## LaScSi2O7 [C2]
PW91 results
remark: doubtful: it includes the strain energy of another functional's geometry
formation energy from the elements: -3.2 eV/atom